DFT results

Within r²SCAN+rVV10, K2RuOsO6 (R3, no. 146) is found to have a highest magnetic moment on any atom of 1.26 Bohr magnetons and a saturation magnetisation μ_0M_s of 0.00 T.
A (10-11)-oriented surface of LuGa3 (P6_3/mmc, no. 194) was studied in r²SCAN, where its surface energy σ equals 1.1 J m-2.
Li3Mg2Si5 (P4/mmm, no. 123) was studied in r²SCAN, where its compression modulus equals 58 GPa.
Within r²SCAN, CaGdCo4As4 (P4/mmm, no. 123) (remark: the magnetic order is undecided) is found to have a highest magnetic moment on any atom of 7.07 Bohr magnetons, a saturation magnetisation μ_0M_s of 0.77 T, an absolute value of the spin polarization at E_F of 11 % and an energy change from FM to the most stable non-FM ordering of 2 meV per magnetic atom.